Computed values

La0.5Bi0.5ScO3/La0.5Y0.5ScO3 on KNbO3(001) was studied in a dielectric-dependent hybrid + spin-orbit coupling (remark: this method failed a lab check: barrier for electrons), where its electron barrier from the first layer into the second equals 1.65 eV.
Within HSE06 + spin-orbit coupling, the GaAs/Al₀.₂₅Ga₀.₇₅As₀.₈₁₂₅Sb₀.₁₈₇₅ heterojunction on a (001) GaAs substrate is found to have an electron barrier from the first layer into the second of 0.221 eV, a hole barrier from the first layer into the second of -0.156 eV, a computed first layer's gap of 1.30 eV and a computed second layer's gap of 1.37 eV.
the GaAs/In₀.₂₅Al₀.₄₃₇₅Ga₀.₃₁₂₅As₀.₈₇₅P₀.₁₂₅ heterojunction on a (001) GaAs substrate was studied in HSE06 + spin-orbit coupling, where its electron barrier from the first layer into the second equals 0.218 eV, its hole barrier from the first layer into the second equals 0.205 eV, its computed first layer's gap equals 1.30 eV and its computed second layer's gap equals 1.73 eV.
Within HSE06 + spin-orbit coupling, the GaSb/InAsSb (Sb content 12.5%) heterojunction on a (110) GaSb substrate is found to have an electron barrier from the first layer into the second of -0.884 eV, a hole barrier from the first layer into the second of 0.438 eV, a computed first layer's gap of 0.593 eV and a computed second layer's gap of 0.147 eV.
Within HSE06 + spin-orbit coupling, the ZnTe/GaSb heterojunction on a (110) ZnTe substrate (remark: this method failed a lab check: barrier for electrons) is found to have an electron barrier from the first layer into the second of -0.564 eV. As measured, the interface of GaSb with ZnTe has a conduction band offset of 1.25 eV (ZnTe's edge is the higher, (110) face, crystalline ZnTe on GaSb(110), photoemission).
Within HSE06 + spin-orbit coupling, the ZnCdSe (Zn content 56.25%)/Zn₀.₁₈₇₅Cd₀.₁₈₇₅Mg₀.₆₂₅Se heterojunction on a (001) InP substrate is found to have an electron barrier from the first layer into the second of 0.498 eV, a hole barrier from the first layer into the second of 0.512 eV, a computed first layer's gap of 1.78 eV and a computed second layer's gap of 2.79 eV.
the In₀.₁₂₅Al₀.₁₂₅Ga₀.₇₅As₀.₆₂₅P₀.₃₇₅/In₀.₁₈₇₅Al₀.₃₇₅Ga₀.₄₃₇₅As heterojunction on a (001) Al₀.₃₇₅Ga₀.₆₂₅As substrate was studied in HSE06 + spin-orbit coupling, where its electron barrier from the first layer into the second equals -0.0147 eV, its hole barrier from the first layer into the second equals -0.0651 eV, its computed first layer's gap equals 1.68 eV and its computed second layer's gap equals 1.60 eV.
Within a dielectric-dependent hybrid + spin-orbit coupling, the AgNbO₃/K₀.₅Ag₀.₅Nb₀.₇₅Sb₀.₂₅O₃ heterojunction on a (001) AgNbO₃ substrate (remark: this method failed a lab check: barrier for electrons) is found to have an electron barrier from the first layer into the second of 0.0481 eV.
Within HSE06 + spin-orbit coupling, the Al₀.₆₈₇₅Ga₀.₃₁₂₅As₀.₈₇₅P₀.₁₂₅/AlAsP (P content 31.25%) heterojunction on a (001) AlAs₀.₆₈₇₅P₀.₃₁₂₅ substrate is found to have an electron barrier from the first layer into the second of -0.206 eV, a hole barrier from the first layer into the second of 0.292 eV, a computed first layer's gap of 1.92 eV and a computed second layer's gap of 2.01 eV.
the GeSn (Sn content 12.5%)/SiGe (Ge content 25%) heterojunction on a (001) Si₀.₅Ge₀.₅ substrate was studied in HSE06 + spin-orbit coupling, where its electron barrier from the first layer into the second equals -0.346 eV, its hole barrier from the first layer into the second equals 0.921 eV and its computed second layer's gap equals 0.869 eV.
the GaAs/Ge heterojunction on a (110) GaAs substrate was studied in HSE06 + spin-orbit coupling (remark: this method failed a lab check: barrier for electrons), where its electron barrier from the first layer into the second equals -0.0105 eV. When the interface of Ge with GaAs is measured, the conduction band offset is 0.27 eV (in size).
the InGaSb (In content 75%)/In₀.₁₈₇₅Al₀.₃₁₂₅Ga₀.₅Sb heterojunction on a (001) In₀.₃₁₂₅Ga₀.₆₈₇₅Sb substrate was studied in HSE06 + spin-orbit coupling, where its electron barrier from the first layer into the second equals 0.392 eV, its hole barrier from the first layer into the second equals 0.249 eV, its computed first layer's gap equals 0.141 eV and its computed second layer's gap equals 0.782 eV.
Within a dielectric-dependent hybrid + spin-orbit coupling, PbZr0.5Sn0.5O3/PbSnO3 on KTaO3(001) (remark: this method failed a lab check: barrier for electrons) is found to have an electron barrier from the first layer into the second of -0.0961 eV.
the ZnCdSe (Zn content 37.5%)/Zn₀.₂₅Cd₀.₄₃₇₅Mg₀.₃₁₂₅Se₀.₈₇₅Te₀.₁₂₅ heterojunction on a (001) InP substrate was studied in HSE06 + spin-orbit coupling, where its electron barrier from the first layer into the second equals 0.328 eV, its hole barrier from the first layer into the second equals -0.0577 eV, its computed first layer's gap equals 1.62 eV and its computed second layer's gap equals 1.89 eV.
Within HSE06 + spin-orbit coupling, the In₀.₁₂₅Al₀.₁₂₅Ga₀.₇₅Sb/AlAsSb (Sb content 87.5%) heterojunction on a (001) GaSb substrate is found to have an electron barrier from the first layer into the second of 0.376 eV, a hole barrier from the first layer into the second of 0.498 eV, a computed first layer's gap of 0.634 eV and a computed second layer's gap of 1.51 eV.
In0.8125Ga0.1875As/In0.6875Al0.1875Ga0.125As0.5P0.5 on InP(001) was studied in HSE06 + spin-orbit coupling, where its electron barrier from the first layer into the second equals 0.461 eV, its hole barrier from the first layer into the second equals 0.374 eV, its computed first layer's gap equals 0.421 eV and its computed second layer's gap equals 1.26 eV.
the YAl₀.₂₅Lu₀.₇₅O₃/SrTiO₃ heterojunction on a (001) YAl₀.₂₅Lu₀.₇₅O₃ substrate was studied in a dielectric-dependent hybrid + spin-orbit coupling (remark: this method failed a lab check: barrier for electrons), where its electron barrier from the first layer into the second equals -2.89 eV.
Within HSE06 + spin-orbit coupling, the AlAsSb (Sb content 50%)/InAlAs (In content 37.5%) heterojunction on a (001) InP substrate is found to have an electron barrier from the first layer into the second of -0.234 eV, a hole barrier from the first layer into the second of 0.279 eV, a computed first layer's gap of 1.57 eV and a computed second layer's gap of 1.61 eV.
Within HSE06 + spin-orbit coupling, the AlGaN (Al content 18.75%)/InGaN (In content 18.75%) heterojunction on a (0001) Al₀.₁₈₇₅Ga₀.₈₁₂₅N substrate is found to have an electron barrier from the first layer into the second of -0.767 eV, a computed first layer's gap of 3.60 eV and a computed second layer's gap of 2.39 eV.
Within HSE06 + spin-orbit coupling, the InP/AlAsSb (Sb content 31.25%) heterojunction on a (001) InP substrate is found to have an electron barrier from the first layer into the second of 0.499 eV, a hole barrier from the first layer into the second of -0.361 eV, a computed first layer's gap of 1.38 eV and a computed second layer's gap of 1.52 eV.
Within HSE06 + spin-orbit coupling, the InAlAs (In content 6.25%)/In₀.₁₈₇₅Al₀.₃₇₅Ga₀.₄₃₇₅As₀.₈₁₂₅Sb₀.₁₈₇₅ heterojunction on a (001) In₀.₇₅Al₀.₂₅P substrate is found to have an electron barrier from the first layer into the second of -0.0399 eV, a hole barrier from the first layer into the second of -0.550 eV, a computed first layer's gap of 1.84 eV and a computed second layer's gap of 1.25 eV.
Within HSE06 + spin-orbit coupling, the InGaSb (In content 18.75%)/In₀.₂₅Al₀.₆₂₅Ga₀.₁₂₅Sb heterojunction on a (001) In₀.₁₂₅Al₀.₈₇₅Sb substrate is found to have an electron barrier from the first layer into the second of 0.690 eV, a hole barrier from the first layer into the second of 0.264 eV, a computed first layer's gap of 0.327 eV and a computed second layer's gap of 1.28 eV.
K0.5Ag0.5TaO3/AgTaO3 on AgTaO3(001) was studied in a dielectric-dependent hybrid + spin-orbit coupling (remark: this method failed a lab check: barrier for electrons), where its electron barrier from the first layer into the second equals 0.107 eV.
the AlPSb (Sb content 81.25%)/InPSb (Sb content 50%) heterojunction on a (001) GaSb substrate was studied in HSE06 + spin-orbit coupling, where its electron barrier from the first layer into the second equals -0.645 eV, its hole barrier from the first layer into the second equals -0.179 eV, its computed first layer's gap equals 1.31 eV and its computed second layer's gap equals 0.483 eV.